DFT results

PBEsol on HSE06 geometries gives a nearest-neighbor Lu_{Hf}–W_{Hf} pair in monoclinic hafnia [P21/c] (charge -1, spin 1, about C1 symmetry, nucleus: W with 7 O at 1.99 to 2.19 Å, part of the defect and with the most spin) (remark: transition-metal guests' couplings missed their lab check; much of the isotropic part may be the PAW potential's error; the PAW potential made test molecules' isotropic parts too large; the orbital term is left out, and may be large; the isotropic part lacks core polarization) a ¹⁸³W Fermi contact coupling a_iso of -109 MHz.